Computed values

Crystal; Case; Theory; Remark; (E_slab − N·E_bulk)/(2A), with E_bulk at the same strain as the slab [J/m^2]; Total energy minus that of the strain-free bulk P21/c structure [meV per cation]
free-standing ZrO2 slab (parent phase: polar orthorhombic Pca21, orientation: (011), cation layers: 8); polar axis c, at -3% biaxial strain, bare; LDA on r²SCAN+rVV10 geometries; "not checked against measurements; includes the effect of the field from its faces' net charge; it may have no barrier to the lower form; only metastable"; 2.216; 680.0